Calculated properties

Calculations on a Cl atom (in Cl3Hf; bonded to Hf, and to Y of the surface; one of 2 alike) of reacted HfCl4 (split into Cl3Hf (on O and Y) and Cl (on Y)) on bixbyite (Ia-3) Y2O3 with a hydroxylated (111) face carrying bridging OH at an areal density of 3.1 nm⁻² (coverage 0.52 per nm²) with r²SCAN on r²SCAN+rVV10 geometries (remark: other products may be lower) yield a Bader charge of Cl (ground state) of -0.75 e, a Bader charge of Cl (with the core hole, counting its charge) of 0.02 e, an adsorbate's gain of Bader electrons with the core hole (which overstates the charge transfer) of 0.22 and a range of the initial-state Cl 2p3/2 shifts over the like atoms (highest less lowest) of 0.15 eV. With RPBE//rev-vdW-DF2, we obtain for the reaction Hf(CH3)* + H* → Hf* + CH4* on Hf/N-terminated HfN(100) (remark: the saddle is only one stage's, and another may be higher; a lower minimum lies just before the saddle; DFT didn't follow the whole path) an activation barrier from the separately adsorbed reactants of 1.04 eV. Calculations on a Be–O defect pair (Be_C–O_C) in cubic diamond (C) (charge +1, spin 1/2, about Cs symmetry, nucleus: C with 4 C at 1.53 to 1.55 Å, 4.02 Å from the atom with the most spin, mean of 2 alike) with DD-PBE0 on HSE06 geometries yield an isotropic ¹³C hyperfine coupling a of 6.40 MHz, an axial ¹³C hyperfine coupling b (A∥ = a + 2b) of 3.58 MHz and a net spin on the atom (in its Voronoi cell) of 0.024 electrons. With harmonic transition-state theory on optB88-vdW//rev-vdW-DF2, we obtain for the reaction TaH3(cyclo[CCHCHCHCH])(Cp)* → TaH3(Cp)* + cyclo[CCHCHCHCH]* on N-terminated ε-TaN(10-11) (remark: the same calculation in rev-vdW-DF2 missed its lab check on barriers; the saddle has no imaginary mode on a rigid slab; the barrier may be too low, as DFT didn't follow the whole path) a log10 of the backward rate constant in s⁻¹ (300 °C, per site at unit coverages) of 0.8. With optB88-vdW//rev-vdW-DF2, we obtain for the reaction SiH3CH3* → SiH2CH3* + H* on Si-terminated CoSi2(111) precovered with 2.7 Me-amd per nm² (1.49 nm² cell, Me-amd: N,N'-dimethylacetamidinate) (remark: the same calculation in rev-vdW-DF2 missed its lab check on clean surfaces' barriers; an adsorbed state may be short-lived; the layer rearranges into a lower form than its reference; the layer has a lower arrangement that the search missed; counts from the reactant's rearranged layer; the top may be too high, as its layer is in a higher form than the reactant's) a reverse activation barrier from the separately adsorbed products of 1.80 eV. With ωB97M-V/C-PCM//B3LYP-D4, we obtain for cleavage of the Si-O bond of Si(CH3)2-O by HF in aqueous solution, ring Si(CH3)2O(SiH2O) (cluster model of a low-k organosilicate) (3 further explicit waters, etchant at 1 mol/L, associative path) (remark: this method missed its lab check; a structure keeps a stray imaginary mode) a Gibbs energy barrier at 25 °C (largest rise from the reactants or any minimum reached first) of 48.7 kJ/mol and a log10 of the Eyring rate per bond in s⁻¹ (25 °C, 1 mol/L of etchant) of 4.3. With LAK on r²SCAN geometries, we obtain for a Zn atom (bonded to 4 O; 2.89 Å from the defect) at two interstitial H from a split H2 (charge 0; as one H on metal and a hydroxyl; the metals nearest to either H are Zn at 1.7 Å, Zn at 1.7 Å, Zn at 2.3 Å, Zn at 2.4 Å and Zn at 2.6 Å) in amorphous In-Zn-O with In:Zn = 1:5 (remark: such values missed their lab check; a learned potential made the glass) a quadrupole coupling C_Q of ⁶⁷Zn of 16.8 MHz. With r2SCAN, we obtain for an O atom (bonded to 2 In and 2 Zn; 2.51 Å from the defect) at an O vacancy with one H 2.0 Å away (charge -1; as H on metal; the missing O was bonded to 1 In and 3 Zn; the metals nearest to the vacant site are In at 1.6 Å, Zn at 1.9 Å, Zn at 2.1 Å, Zn at 2.6 Å and Zn at 3.3 Å) in amorphous In-Zn oxide (In:Zn = 1:1) (remark: not checked against measurements; a learned potential made the glass; it may ionize in a larger cell; metals trap two of the electrons, and in HSE06 such forms are almost never as stable as charge +1; without the cell's charged background, about 0.2 eV higher per unit of positive charge; with the core hole its sign may differ) an initial-state O 1s binding-energy shift (relative to its element's mean in the defect-free film) of 0.27 eV and an initial-state O 1s binding-energy shift (relative to the same atom without the defect) of -0.15 eV.